DFT results

α-quartz silicon dioxide, tin–nitrogen complex (SnSi–NO), charge -1, atom: N with 1 Si at 1.64 Å and 1 Sn at 1.90 Å, part of the defect by r2SCAN ΔSCF (remark: such values missed their lab check) → core-level N 1s binding-energy shift (relative to N on O's site at charge -1) 0.57 eV, initial-state part of the N 1s shift (relative to N on O's site at charge -1) 1.08 eV, final-state (screening) part of the N 1s shift (relative to N on O's site at charge -1) -0.51 eV
amorphous HfO2 with a surface OH density of 6.7 nm⁻², N atom (in C8H25HfN4; bonded to H, 2 C and Hf; donating an H bond to O) of reacted Hf(NMe2)4 (turned into C8H25HfN4 (with H from the slab, on Hf and O)), surface concentration Γ = 0.84 nm⁻² by HSE06 ΔSCF on r2SCAN+rVV10 geometries (remark: not checked against measurements; one small patch, and a learned potential made the glass; other products may be lower) → core-level N 1s binding-energy shift (relative to N bonded to 2 C and Hf in gaseous Hf(NMe2)4) 1.52 eV
beta-trisilicon tetranitride, arsenic substituting for silicon (AsSi), charge -1, atom: N with 2 Si at 1.62 Å, 1.8 Å from the defect by PBEsol ΔSCF on r2SCAN geometries (remark: such values missed their lab check) → core-level N 1s binding-energy shift (relative to the same site in the perfect crystal) -2.93 eV, core-level N 1s binding-energy shift (relative to the mean over N's sites in the perfect crystal) -3.22 eV
Ru(0001)-(1×1)-H with H in all fcc hollows, N atom (bonded to 2 C and Hf; N-C 1.45 Å, N-Hf 2.05 Å; one of 2 alike) of intact adsorbed Hf(NMe2)4, surface concentration Γ = 0.99 nm⁻² by r2SCAN ΔSCF on r2SCAN+rVV10 geometries (remark: not checked against measurements; partly dissociated, with a bond stretched by over 18%; a bond of the surface opens; the hole is probably overscreened in this small cell; a charge-transfer final state, so the main line may lie higher) → core-level N 1s binding-energy shift (relative to N bonded to 2 C and Hf in gaseous Hf(NMe2)4, after adding the adsorbate-free surface's work function) -0.35 eV, final-state (screening) part of the N 1s shift (relative to N bonded to 2 C and Hf in gaseous Hf(NMe2)4, after adding the adsorbate-free surface's work function) -1.65 eV
(001)-oriented anatase TiO2 after surface hydroxylation (4.7 × 10¹⁴ terminal OH groups/cm²), N atom (in C4H12N2Ti; bonded to 2 C and Ti) of the adsorbed product of the step O-H* + O-Ti(NMe2)3* → (O)2Ti(NMe2)2* + HNMe2 (earlier: Ti(NMe2)4 binds at O-H and loses NMe2 as HNMe2), surface concentration Γ = 0.78 nm⁻² by PBEsol ΔSCF on r2SCAN+rVV10 geometries (remark: not checked against measurements; the real surface's full reconstruction is left out; the product may have lower forms) → core-level N 1s binding-energy shift (relative to N bonded to 2 C and Ti in gaseous Ti(NMe2)4) 0.35 eV
TiN(001)/m-HfO2(010)/TiN(001) (+3.7 O/nm²), N atom (bonded to 5 Ti at 1.98 to 2.35 Å; 2.5 Å from the defect's centre; in the electrode's outer plane) at interstitial N (1.7 Å into the monoclinic HfO2(010) from the electrode's outer plane) in a stack by r2SCAN ΔSCF (remark: atoms' shifts narrowly missed their lab check; one small model of the interface; includes a wider rearrangement of the stack) → core-level N 1s binding-energy shift (relative to the same atom without the defect) -0.31 eV
clean W(110) surface, N atom (in C6H18N3Ti; bonded to 2 C and Ti) of the adsorbed product of the step Ti(NMe2)4 → Ti(NMe2)3* + NMe2*, surface concentration Γ = 0.88 nm⁻² by PBEsol ΔSCF on r2SCAN+rVV10 geometries (remark: not checked against measurements; the product may have lower forms) → core-level N 1s binding-energy shift (relative to N bonded to 2 C and Ti in gaseous Ti(NMe2)4, after adding the adsorbate-free surface's work function) -0.16 eV
Si3N4/GaN structure with polar interfaces, N atom (bonded to 3 Si at 1.66 to 1.78 Å; 2.6 Å from the defect's centre; 4.5 Å into the amorphous Si3N4 from the interface at the Ga face (0001) of GaN) at an N vacancy (charge +1; 5.5 Å into the amorphous Si3N4 from the interface at the Ga face (0001) of GaN) in a stack by HSE06 ΔSCF (remark: atoms' shifts narrowly missed their lab check; one small model of the interface; includes this model's interface dipole) → core-level N 1s binding-energy shift (relative to the mean line inside the GaN without the defect) 0.05 eV
pristine TiN (100) facet, N atom (bonded to 2 C and Hf) of intact adsorbed Hf(NMe2)4, surface concentration Γ = 0.86 nm⁻² by RPBE ΔSCF on r2SCAN+rVV10 geometries (remark: not checked against measurements; the hole is probably overscreened in this small cell; a charge-transfer final state, so the main line may lie higher) → core-level N 1s binding-energy shift (relative to N bonded to 2 C and Hf in gaseous Hf(NMe2)4, after adding the adsorbate-free surface's work function) -1.43 eV
wurtzite aluminium nitride (P6_3mc), nitrogen–nitrogen complex (N_i–N_i), charge -2, atom: N with 1 N at 1.52 Å and 4 Al at 1.77 to 2.11 Å, part of the defect by r2SCAN ΔSCF (remark: such values missed their lab check) → core-level N 1s binding-energy shift (relative to the perfect crystal) -1.17 eV, initial-state part of the N 1s shift (relative to the perfect crystal) -1.20 eV, final-state (screening) part of the N 1s shift (relative to the perfect crystal) 0.03 eV
wurtzite GaN (P63mc), Mg on Ga's site next to interstitial H, charge 0, atom: N with 3 Ga at 1.91 to 1.92 Å and 1 Mg at 2.02 Å, 2.0 Å from the defect by PBEsol ΔSCF on r2SCAN geometries (remark: such values missed their lab check) → core-level N 1s binding-energy shift (relative to the perfect crystal) -0.59 eV
α-aluminium oxide (R-3c), hydrogen–nitrogen complex (H_i–N_O), charge 0, atom: N with 1 H at 1.02 Å and 4 Al at 1.88 to 2.03 Å, part of the defect by PBEsol ΔSCF on r2SCAN geometries (remark: such values missed their lab check) → core-level N 1s binding-energy shift (relative to N on O's site at charge -1) 2.55 eV
clean Ir(111) surface, N atom (bonded to 2 C and Zr, and to Ir of the surface; one of 3 alike) of intact adsorbed ZrCp(NMe2)3, surface concentration Γ = 0.98 nm⁻² by PBEsol ΔSCF on r2SCAN+rVV10 geometries (remark: not checked against measurements; at best metastable, as a reacted form is lower) → core-level N 1s binding-energy shift (relative to N bonded to 2 C and Zr in gaseous ZrCp(NMe2)3, after adding the adsorbate-free surface's work function) 1.55 eV
bare NiAl(110), N atom (in N2; bonded to N, and to Ni of the surface) of reacted N2O (split into N2 (on Ni) and O (on Al and Ni)), coverage 1.08 per nm² by PBEsol ΔSCF on r2SCAN+rVV10 geometries (remark: not checked against measurements; other products may be lower) → core-level N 1s binding-energy shift (relative to N bonded to N in gaseous N2O, after adding the adsorbate-free surface's work function) -3.02 eV
fully strained Al0.25Ga0.75N on (0001) GaN, N atom (bonded to 1 H at 1.00 Å, 1 Al at 1.91 Å and 2 Ga at 1.97 Å; bonded to the added H; 6.4 Å into the Al0.25Ga0.75N from the interface at the Ga face (0001) of GaN) at interstitial H (charge +1; 5.4 Å into the Al0.25Ga0.75N from the interface at the Ga face (0001) of GaN) in a stack by HSE06 ΔSCF (remark: atoms' shifts narrowly missed their lab check; one small model of the interface; the alloy is an ordered stand-in) → core-level N 1s binding-energy shift (relative to the same atom without the defect) 1.31 eV
clean C54 TiSi2(001) surface, N atom (bonded to 2 Si and 2 Ti of the surface) of reacted NO (split into N (on Si and Ti) and O (on Si and Ti)), surface concentration Γ = 0.64 nm⁻² by PBEsol ΔSCF on r2SCAN+rVV10 geometries (remark: not checked against measurements; the thin slab distorts; the surface is metastable, as it has a lower form; other products may be lower) → core-level N 1s binding-energy shift (relative to N bonded to 3 H in gaseous NH3, after adding the adsorbate-free surface's work function) -4.66 eV
clean Cu(111) surface, N atom (bonded to 3 H, and to Cu of the surface) of intact adsorbed NH3, surface concentration Γ = 1.14 nm⁻² by r2SCAN ΔSCF on r2SCAN+rVV10 geometries (remark: not checked against measurements) → core-level N 1s binding-energy shift (relative to N bonded to 3 H in gaseous NH3, after adding the adsorbate-free surface's work function) -0.63 eV, initial-state part of the N 1s shift (relative to N bonded to 3 H in gaseous NH3, after adding the adsorbate-free surface's work function) 2.75 eV, final-state (screening) part of the N 1s shift (relative to N bonded to 3 H in gaseous NH3, after adding the adsorbate-free surface's work function) -3.38 eV
amorphous InGaZnO4 with a surface OH density of 6.9 nm⁻², N atom (in C6H18N3Si; bonded to 2 C and Si; accepting an H bond from O; one of 3 alike) of reacted SiH(NMe2)3 (split into C6H18N3Si (on O) and H (on Ga)), surface concentration Γ = 0.86 nm⁻² by PBEsol ΔSCF on r2SCAN+rVV10 geometries (remark: not checked against measurements; one small patch, and a learned potential made the glass; the surface is metastable, as it has a lower form; other products may be lower) → core-level N 1s binding-energy shift (relative to N bonded to 2 C and Si in gaseous SiH(NMe2)3) -0.24 eV
rock-salt magnesia, vacancy–nitrogen complex (VO–NO), charge +1, atom: N with 6 Mg at 2.03 to 2.14 Å, part of the defect by HSE06 ΔSCF on r2SCAN geometries (remark: such values missed their lab check) → core-level N 1s binding-energy shift (relative to N on O's site at charge -1) 1.17 eV
p(2×1)-O/Mo(110) (0.5 ML, threefold hollow), N atom (bonded to N and C, and to 2 Mo of the surface) of intact adsorbed benzotriazole, surface concentration Γ = 0.89 nm⁻² by RPBE ΔSCF on r2SCAN+rVV10 geometries (remark: not checked against measurements) → core-level N 1s binding-energy shift (relative to N bonded to N and C in gaseous benzotriazole, after adding the adsorbate-free surface's work function) -0.50 eV
CoSi2(111) without adsorbates, its outer trilayer consisting of one Co plane between two Si planes, N atom (bonded to 3 H, and to Si of the surface) of intact adsorbed NH3, surface concentration Γ = 0.91 nm⁻² by PBEsol ΔSCF on r2SCAN+rVV10 geometries (remark: not checked against measurements) → core-level N 1s binding-energy shift (relative to N bonded to 3 H in gaseous NH3, after adding the adsorbate-free surface's work function) 0.85 eV
4H-SiC(0001) with each outermost Si capped by one OH, N atom (in C8H25HfN4; bonded to H, 2 C and Hf; donating 2 H bonds to O) of reacted Hf(NMe2)4 (turned into C8H25HfN4 (with H from the slab, on O)), surface concentration Γ = 1.02 nm⁻² by PBEsol ΔSCF on r2SCAN+rVV10 geometries (remark: not checked against measurements; an idealized termination; other products may be lower) → core-level N 1s binding-energy shift (relative to N bonded to 2 C and Hf in gaseous Hf(NMe2)4) 1.87 eV
pristine RuAl (110) facet, N atom (bonded to 2 C and Zr, and to Ru of the surface; one of 2 alike) of intact adsorbed ZrCp(NMe2)3, surface concentration Γ = 1.00 nm⁻² by r2SCAN ΔSCF on r2SCAN+rVV10 geometries (remark: not checked against measurements) → core-level N 1s binding-energy shift (relative to N bonded to 2 C and Zr in gaseous ZrCp(NMe2)3, after adding the adsorbate-free surface's work function) 0.53 eV, initial-state part of the N 1s shift (relative to N bonded to 2 C and Zr in gaseous ZrCp(NMe2)3, after adding the adsorbate-free surface's work function) 2.67 eV, final-state (screening) part of the N 1s shift (relative to N bonded to 2 C and Zr in gaseous ZrCp(NMe2)3, after adding the adsorbate-free surface's work function) -2.14 eV
fully strained Al0.5Ga0.5N on (0001) GaN, N atom (bonded to 2 Al at 1.91 Å and 2 Ga at 1.97 Å; 1.0 Å into the Al0.5Ga0.5N from the interface at the Ga face (0001) of GaN) in a stack by HSE06 ΔSCF (remark: atoms' shifts narrowly missed their lab check; one small model of the interface; the alloy is an ordered stand-in; includes this model's interface dipole) → core-level N 1s binding-energy shift (relative to the mean line inside the GaN) 0.04 eV
h-boron nitride, aluminum substituting for boron (AlB), at the measured lattice, charge 0, atom: N with 3 B at 1.50 Å and 1 Al at 2.09 Å, 2.1 Å from the defect by HSE06 ΔSCF on r2SCAN geometries (remark: such values missed their lab check) → core-level N 1s binding-energy shift (relative to the perfect crystal) 1.36 eV
clean monoclinic ZrO2(-111) surface, N atom (bonded to H and 2 Si, and to Zr of the surface; donating an H bond to O) of intact adsorbed SiMe3(NHSiMe3), surface concentration Γ = 0.75 nm⁻² by HSE06 ΔSCF on r2SCAN+rVV10 geometries (remark: not checked against measurements; at best metastable, as a reacted form is lower) → core-level N 1s binding-energy shift (relative to N bonded to H and 2 Si in gaseous SiMe3(NHSiMe3)) 0.21 eV
pristine (010) facet of Pnma NiSi (smallest lattice constant b), N atom (bonded to 3 F, and to Ni of the surface) of intact adsorbed NF3, surface concentration Γ = 0.89 nm⁻² by PBEsol ΔSCF on r2SCAN+rVV10 geometries (remark: not checked against measurements; the thin slab distorts; the surface is metastable, as it has a lower form; at best metastable, as a reacted form is lower) → core-level N 1s binding-energy shift (relative to N bonded to 3 F in gaseous NF3, after adding the adsorbate-free surface's work function) -4.22 eV
diamond cubic elemental silicon (Fd-3m), hydrogen–nitrogen complex (H_i–N_Si), charge 0, atom: N with 3 Si at 1.83 to 1.84 Å, part of the defect by r2SCAN ΔSCF (remark: such values missed their lab check; one k-point can split like atoms by about 0.3 eV) → core-level N 1s binding-energy shift (relative to N on Si's site at charge -1) 0.52 eV, initial-state part of the N 1s shift (relative to N on Si's site at charge -1) 0.41 eV, final-state (screening) part of the N 1s shift (relative to N on Si's site at charge -1) 0.11 eV
adsorbate-free cubic-phase TaN(100) with structural distortion, N atom (in C3H10NSi; bonded to H and Si, and to Ta of the surface) of reacted SiMe3(NHSiMe3) (split into C3H10NSi (on Ta) and C3H9Si (on Ta)), surface concentration Γ = 0.65 nm⁻² by RPBE ΔSCF on r2SCAN+rVV10 geometries (remark: not checked against measurements; the thin slab distorts; the surface is metastable, as it has a lower form; the slab is probably too thin, so it may be 0.4 eV off; other products may be lower) → core-level N 1s binding-energy shift (relative to N bonded to H and 2 Si in gaseous SiMe3(NHSiMe3), after adding the adsorbate-free surface's work function) -2.58 eV
clean Rh(111) surface, N atom (in C4H12N2Si; bonded to 2 C and Si) of reacted SiH2(NMe2)2 (split into C4H12N2Si (on Rh) and 2 × H (on Rh)), surface concentration Γ = 1.01 nm⁻² by RPBE ΔSCF on r2SCAN+rVV10 geometries (remark: not checked against measurements; other products may be lower) → core-level N 1s binding-energy shift (relative to N bonded to 2 C and Si in gaseous SiH2(NMe2)2, after adding the adsorbate-free surface's work function) -0.58 eV